compound  symmetry  case  functional  remark  surface energy σ [J m⁻²]  experiment
rock salt TaC(110) surface  -  9.4 Å film  vdW-DF-C09  doubtful: it includes the strain energy of another functional's geometry  3.9  TaC (phase not stated): mean surface energy = 1.29 J/m² (1373 K)
Ag  Fm-3m  (111) surface, 21.5 Å film  PET-MAD-S 1.6 (machine-learned potential)  -  0.9  Ag (Fm-3m): mean surface energy = 1.12 J/m² (polycrystal)
MnFeCo(100) surface  Fmm2  6.8 Å film  PBEsol  doubtful  2.8  -
Nb2Cr2CN(110) surface  P4mm  4.3 Å film  r2SCAN  -  2.1  -
ScInAlN3(11-20) surface  P3m1  4.7 Å film  PBEsol  -  2.5  -
HfO2(100) surface  P42/nmc  9.0 Å film  MACE-MPA-0 (machine-learned potential)  -  1.4  -
delafossite PdCoO2(11-20) surface  R-3m  8.4 Å film  PBEsol  -  1.8  -
GeSc2Se2Te2  Imm2  (010) surface, 8.5 Å film  PBE  doubtful: it includes the strain energy of another functional's geometry  0.2  -
Be(11-20) surface  P63/mmc  13.6 Å film  r2SCAN  doubtful: it includes the strain energy of another functional's geometry  2.2  Be (hcp, P63/mmc): mean surface energy = 1 J/m²
RuCuAl4(11-20) surface  R-3m  8.2 Å film  PBE  doubtful: it includes the strain energy of another functional's geometry  1.4  -
BaPSe3(010) surface  P21/c  12.2 Å film  PBEsol  doubtful: it includes the strain energy of another functional's geometry  0.5  -
BiSbSe3(100) surface  Pnma  17.4 Å film  WC  doubtful: it includes the strain energy of another functional's geometry  0.2  -
BaZrS3(11-20) surface  P3m1  8.9 Å film  PET-OMat-S (machine-learned potential)  -  0.0  -
CoPtGeSi(001) surface  P21  11.0 Å film  PBEsol  -  1.1  -
SrMg2Bi2  P-3m1  (11-20) surface, 4.8 Å film  PET-MAD-S 1.6+D3(BJ) (machine-learned potential)  -  0.6  -
CoAl2  P-3m1  (11-20) surface, 5.5 Å film  LDA  doubtful: it includes the strain energy of another functional's geometry  1.9  -